Crystal, Symmetry, Case, Method, Remark, Result
GeCl3⁺ + OH + 2e⁻ channel in electron ionization of gas-phase GeCl3(OH), -, -, CCSD(T)//ωB97X-D3(BJ), not checked against measurements, thermodynamic threshold (T = 0 K) 12.72 eV
PtSi, Pnma, -, RPBE on rescaled r2SCAN geometries, not checked against measurements, bulk ballistic conductance per unit area along [100] at 300 K 0.434 ×10¹⁵ S/m²
clean Si(001)-2×1, -, "reaction AsH3(g) → AsH2* + H* (dissociative adsorption; AsH2 goes to the Si atom and H to the Sb atom) at the two atoms of one dimer (bare Si and bare Sb), 2.36 nm² cell", rev-vdW-DF2//r2SCAN+rVV10, not checked against measurements; the adsorbed state is at another site, adsorption energy before reaction (negative if bound) -0.79 eV
bare Ru(0001), -, "pentanenitrile adsorbed, 1.01 nm² cell, gas at 10 Pa", transition-state theory on rev-vdW-DF2//r2SCAN+rVV10, this method missed its lab check on desorption, "log10 of the fractional coverage of physisorbed or chemisorbed intact molecules in equilibrium with the gas at 250 °C, not counting reactions 0.0"
monoclinic HfO2, P21/c, "Rh on Hf's site, net spin 1 μB at charge 0 and 0 μB at charge -1", HISS, such values missed their lab check, 0 K emission peak width (FWHM) for capture of a CBM electron by the 0 charge state 0.55 eV
bare (110) face of tungsten, -, "reaction Zr(NMe2)4 → Zr(NMe2)3* + NMe2* (Zr(NMe2)4 = tetrakis(dimethylamido)zirconium) at a full inhibitor layer of bis(dimethylamino)dimethylsilane (bound by SiMe2(NMe2)2 → SiC4H12N* + C2H6N*; 1.3 per nm²), 1.48 nm² supercell, gas pressure 10 Pa", transition-state theory on r2SCAN+rVV10, "not checked against measurements; a product has no bond to the surface, and might desorb; includes a rearrangement of the surface; the inhibitors move aside, over an unknown barrier; with estimated vibrations", "log10 of net reaction events per site per second at 150 °C, disregarding competing reactions -18.4; log10 of net reaction events per site per second at 250 °C, disregarding competing reactions -16.2; log10 of net reaction events per site per second at 350 °C, disregarding competing reactions -14.7"
gas-phase reaction Zr(OMe)4 → ZrH(OMe)3 + HCHO, -, -, PBE0-D3(BJ), not checked against measurements, "heat of reaction at 298 K (ΔH, negative if exothermic) 259.3 kJ mol⁻¹; ΔrS(298 K, 1 bar) 159 J/(mol K)"
Si dangling bond (back-bonded to two Ge and one O) near the HfO2/SiO2/Si0.75Ge0.25(001) interface with Si0.75Ge0.25 strained to Si, -, "0.4 Å into the Si0.75Ge0.25 from interface 4, the lower (001) face of Si0.75Ge0.25 against SiO2, total charge 0, reaction: Si-H + H′2 → Si-H′ + HH′", HISS, one path at one site in one model; the reactants have a lower arrangement; the same calculation in HSE06 missed its lab check, initial-state energy relative to the isolated neutral passivated site and gas-phase H2 0.49 eV
MgSiO3 in the amorphous state, -, "reaction Si-O + HF → Si-F + H-O of one molecule with one Si-O bond, scission of one typical 1.61 Å bond, first shell of attacked Si: 4 O, of departing O: 2 Si + 1 Mg, O-centered angles involving this bond 126° and 130°", r2SCAN on r2SCAN+rVV10 geometries, "barely checked against measurements; a learned potential made the glass; other bonds change too; probably about 0.2 eV too low, to judge by coupled cluster on molecules; the search is unsure in glasses with a metal; includes the molecule's move from another atom, where it may react more easily; the attacked bond doesn't fully break; a higher saddle may lie on the way", transition-state energy above the molecule's lowest state beside the bond 1.48 eV
"S-adsorbed Cu(111) (θ = 9.1 S/nm², initially adsorbate-free surface)", -, 0.66 nm² supercell, r2SCAN+rVV10, "a rebuilt layer, which a real surface needn't reach", "mean Bader charge before the modification, lifted surface Cu bonded to 2 S of the added atoms -0.03 e; mean Bader charge after the modification, lifted surface Cu bonded to 2 S of the added atoms 0.41 e; initial (pre-modification) average length of the surviving Cu–Cu back bonds of a lifted surface Cu that gains 2 S from the added atoms 2.518 Å; mean Cu–Cu back-bond length after modification (intact bonds, lifted surface Cu bound to 2 added S) 2.596 Å"
reaction SiI* + H* → HI* + Si* on Si-terminated ZrSi2(021) (axes c < a < b), -, -, r2SCAN+rVV10//rev-vdW-DF2, "the same calculation in rev-vdW-DF2 missed its lab check; a lower path, on which other bonds change too, may exist; only an estimate, as no saddle converged", E_act vs. separately adsorbed reactants 1.79 eV
a-In–Ga–Zn–O with cation ratio In:Ga:Zn = 4:1:1, -, "Ga atom (bonded to 4 O; 3.68 Å from the defect) at interstitial H (charge -1; as a hydroxyl; nearest metals Zn at 2.5 Å, In at 2.8 Å, In at 2.8 Å, Ga at 3.0 Å and Ga at 3.1 Å)", r2SCAN, "not checked against measurements; a learned potential made the glass; it may ionize in a larger cell; metals trap two of the electrons, and in HSE06 such forms are almost never as stable as charge +1; without the cell's charged background, about 0.2 eV higher per unit of positive charge; with the core hole its sign may differ", initial-state Ga 1s binding energy relative to the average for gallium in the defect-free film -0.15 eV; initial-state Ga 1s core-level binding energy shift relative to the same atom in the defect-free structure -0.22 eV
amorphous SiO2 surface with an OH density of 4.1 nm⁻², -, "H2 adsorbed on a full inhibitor layer of HCOOH (bound by HCOOH + OH* → CHO2* + H2O; 4.1 per nm²), surface cell area 1.45 nm²", optB88-vdW//r2SCAN+rVV10, r2SCAN+rVV10 missed its lab check on layers' densities and losses; one patch of a glass that a learned potential made; the slab has a lower form, "molecular E_ads, negative for exothermic adsorption -0.13 eV"
amorphous InGaZnO4 with a low mass density of 5.24 g cm⁻³, -, nearest metal to an H on metal at interstitial H (charge -1), r2SCAN ΔSCF, not checked against measurements; a learned potential made the glass; some sites aren't minima in HSE06; some sites include a lasting rearrangement of the glass; most sites probably have a lower form, "intersite spread in the chemical shift of the Zn 2p photoelectron binding energy (1σ, restricted to the 12 sites where that atom is Zn) 0.32 eV"
the gas-phase dissociation AlS → Al + S, -, -, PBE0-D3(BJ)//ωB97X-D3(BJ), not checked against measurements, bond cleavage energy at 0 K 4.19 eV
W(001)/Hf0.5Zr0.5O2 (orthorhombic)/W(001) + 6.0 O/nm², -, O atom (bonded to 2 W at 2.03 to 2.17 Å and 2 Zr at 2.13 to 2.20 Å; 2.4 Å from the defect's centre; 1.5 Å outside the electrode's outer plane that the polarization points towards) at interstitial H (0.4 Å outside the electrode's outer plane that the polarization points towards) in a stack, r2SCAN ΔSCF, "atoms' shifts narrowly missed their lab check; one small model of the interface; the stack has a lower, rebuilt form; the shift's zero is unsure by a few tenths of an eV", core-level O 1s binding-energy shift (relative to the mean line 3 to 5.5 Å from the metal in the orthorhombic Hf0.5Zr0.5O2 without the defect) 0.11 eV
a 4-atom Cu cluster on bare β-Si3N4(0001), -, unreacted with the surface, r2SCAN+rVV10, "this method missed its lab check; the surface is metastable, as it has a lower form", energy of the heaped or upright form less the flat-lying form 0.65 eV
amorphous In-Ga-O with In:Ga = 2:1, -, "H atom (neighbours In at 1.83 Å (which has 4 O), In at 1.98 Å (5 O); nearest O at 2.64 and 2.66 Å) at an O vacancy holding one H (charge +1; as H on metal; the missing O was bonded to 2 In and 1 Ga; nearest metals Ga at 1.9 Å, In at 2.0 Å, In at 2.1 Å, Ga at 3.4 Å and In at 3.6 Å)", r2SCAN, "such values missed their lab check, which had only other elements; a learned potential made the glass", ²H quadrupolar coupling constant (C_Q) 0.072 MHz; asymmetry parameter η of the electric field gradient tensor 0.12
the reaction Al(CH3)3* → Al(CH3)2* + CH3* on Al/Ni-terminated NiAl(110) precovered with 2.4 acac per nm², -, "1.64 nm² cell, acac: acetylacetonate", harmonic transition-state theory on RPBE//rev-vdW-DF2, "may be too fast, as any rise to the separated fragments isn't counted", "log10 of the reactive sticking probability at 300 °C, assuming no blocking by the layer -19.5"
HfZrO4, Pc, "Au on Hf's site, polar orthorhombic phase, Hf and Zr in alternate (001) planes, charge +1, atom: Au with 6 O at 2.00 to 2.09 Å, part of the defect", r2SCAN ΔSCF, "such values missed their lab check, which had only other elements; the frozen core may make Au's shifts too large; less sure, as charge may have moved towards the hole", Au 4f core-level binding energy shift relative to substitutional Au on the Hf site in charge state -3 4.56 eV; Au 4f XPS shift due to final-state effects (referenced to gold substituting for hafnium in the -3 charge state) -1.29 eV
amorphous Ga-Zn oxide (Ga:Zn = 1:5), -, "Zn atom (neighbours O at 1.95, 1.96, 1.98 and 2.00 Å; nearest metal Zn at 2.75 Å; 4.33 Å from the defect) at an O vacancy (charge +1; the missing O was bonded to 1 Ga and 3 Zn; nearest metals Ga at 1.7 Å, Zn at 1.8 Å, Zn at 2.8 Å, Zn at 2.8 Å and Zn at 3.1 Å)", r2SCAN, not checked against measurements; a learned potential made the glass; the isotropic part lacks core polarization; this form is never the stable one in HSE06, isotropic ⁶⁷Zn hyperfine coupling constant 12.1 MHz; principal ⁶⁷Zn hyperfine coupling constant of smallest magnitude 10.9 MHz; intermediate-magnitude principal component of the zinc-67 hyperfine interaction 11.4 MHz; largest-magnitude ⁶⁷Zn A-tensor principal component 14.1 MHz
sinoite (disilicon dinitride oxide), -, "complex formed by H in an interstitial position and a B atom occupying a Si lattice site (H_i–B_Si), q = -1, S = 1/2, approximately C1 symmetry", r2SCAN on HSE06 geometries, this charge is never the stable one, net spin magnetization summed over all B sites 0.00 electrons; net spin magnetization summed over all H sites 0.83 electrons; net spin magnetization summed over all N sites 0.10 electrons; net spin magnetization summed over all O sites 0.07 electrons; net spin magnetization summed over all Si sites 0.00 electrons
fluorine–manganese neutral-atom pair in isolation, -, "spin treatment: unrestricted, state: lowest found", scalar-relativistic PBE0, unlike r2SCAN's, excess of α over β electrons at an interatomic distance of 0.4 Å 2; excess of α over β electrons at an interatomic distance of 0.7 Å 0.00; excess of α over β electrons at an interatomic distance of 1 Å 0.00
gaseous PCl2(SMe), -, name: dichloro(methanethiolato)phosphine, binary-encounter-Bethe (BEB) theory on Hartree-Fock orbitals with an ωB97M-V threshold, not checked against measurements, "σ_ion (total, electron impact, 10 eV) 0.113 Å²; σ_ion (total, electron impact, 12 eV) 0.845 Å²; σ_ion (total, electron impact, 15 eV) 2.59 Å²; σ_ion (total, electron impact, 20 eV) 6.27 Å²; σ_ion (total, electron impact, 30 eV) 11.3 Å²; σ_ion (total, electron impact, 50 eV) 15.2 Å²"
perovskite (SrTiO3)_4 containing 1 substitutional Ba at Sr positions, -, "(110) film clamped to the lattice of SrRuO3, space group Pm, pseudocubic axes a ≤ b", PBEsol on r2SCAN+rVV10 geometries, not checked against measurements; functionals give different space groups; for one orientation of the dopants, mean Z*aa(Ba) 2.76 e; ⟨Z*bb⟩ of Ba 2.76 e; ⟨Z*cc⟩ of Ba 2.73 e; mean Z*aa(Sr) 2.57 e; ⟨Z*bb⟩ of Sr 2.57 e; ⟨Z*cc⟩ of Sr 2.56 e
a-In–Ga–Zn–O with cation ratio In:Ga:Zn = 2:3:1, -, "O atom (of a hydroxyl; neighbours Ga at 2.05 Å (which has 5 O), Ga at 2.09 Å (6 O), In at 2.38 Å (5 O); H at 0.969 Å; 0.97 Å from the defect) at interstitial H (charge -1; as a hydroxyl; nearest metals Ga at 2.3 Å, Ga at 2.4 Å, Ga at 2.5 Å, In at 2.5 Å and In at 2.8 Å)", r2SCAN, "such values missed their lab check; a learned potential made the glass; it may ionize in a larger cell; metals trap two of the electrons, and in HSE06 such forms are almost never as stable as charge +1", ¹⁷O quadrupolar coupling constant C_Q -5.20 MHz; asymmetry parameter η of the electric field gradient tensor 0.22
Cd on Ga's site in free-standing monolayer GaS, -, -, rev-vdW-DF2, such values missed their lab check, (+/0) thermodynamic transition level above the valence band edge 0.12 eV; (+/0) thermodynamic transition level below the conduction band edge 2.30 eV; vacuum-aligned ε(+1/0) -6.32 eV; (0/−) thermodynamic transition level above the valence band edge 0.82 eV; (0/−) thermodynamic transition level below the conduction band edge 1.61 eV; vacuum-aligned ε(0/-1) -5.63 eV
α-arsenic triselenide, -, "Hf atom occupying an As lattice site (Hf_As), at the 4e position coordinated by 3 Se atoms, mean bond length 2.42 Å, optimal growth conditions for incorporation, with Hf and As chemical potentials of -4.17 and 0 eV referenced to the pure elements", r2SCAN+rVV10 with HSE06 band edges, not checked against measurements, E_form at the VBM (q = +1) 0.97 eV; E_form at the VBM (q = 0) 2.25 eV; E_form at the VBM (q = -2) 5.49 eV; E_form at the VBM (q = -3) 7.25 eV; E_form (EF at midgap) 1.97 eV
the gas-phase reaction SiCl(CH3)3 + cyclo[OSiH2OSiH2OSiH2] → Si(CH3)3(OSiH2OSiH2OSiH2Cl), -, second reactant: a molecular model of a siloxane ring of three Si; surface modeled: silica, ωB97X-D3(BJ), -, first reactant's reacting Si–Cl bond length 2.08 Å; BO_Mayer(Si–Cl) of the reacting bond in reactant 1 1.09; Hirshfeld charge of Si in the first reactant 0.39 e; length of the silicon–oxygen bond that reacts in the second reactant 1.64 Å; Mayer bond order of the reacting Si-O bond in the second reactant 1.11; partial atomic charge (Hirshfeld) on the reacting silicon of the second reactant 0.51 e
amorphous In-Ga-Zn oxide (In:Ga:Zn = 2:1:3), -, "Zn atom (bonded to 4 O; 2.40 Å from the defect) at interstitial H (charge -1; as H on metal; nearest metals Ga at 1.7 Å, Zn at 2.0 Å, Zn at 2.4 Å, Zn at 2.8 Å and Zn at 3.2 Å)", HSE06 on r2SCAN geometries, such values missed their lab check; a learned potential made the glass; usually not the lowest form at this charge, zinc-67 quadrupolar coupling C_Q -14.9 MHz
gas-phase reaction Ir(C5Me5)(CO)2 → Ir(CO)2 + C5Me5, -, -, ωB97M-V//PBE0-D3(BJ), not checked against measurements; spin-orbit coupling is treated only roughly, bond dissociation enthalpy (BDE) at 298 K 380.2 kJ mol⁻¹; Gibbs free energy of reaction at 298 K and 1 bar 318 kJ mol⁻¹; Gibbs free energy of reaction at 500 K and 1 bar 277 kJ mol⁻¹; Gibbs free energy of reaction at 700 K and 1 bar 237 kJ mol⁻¹
bare TiSi2 (001) substrate (C54 phase), -, "O atom (in ClMoO2; bonded to Mo, and to Si and Ti of the surface) of reacted MoO2Cl2 (split into ClMoO2 (on Si and Ti) and Cl (on Ti)), adsorption density 0.64 nm⁻²", r2SCAN ΔSCF on r2SCAN+rVV10 geometries, "its lab check passed, but had no case like this; the thin slab distorts; the surface is metastable, as it has a lower form; other products may be lower", O 1s core-level binding energy relative to EF (calibrated against one experimental peak) 530.52 eV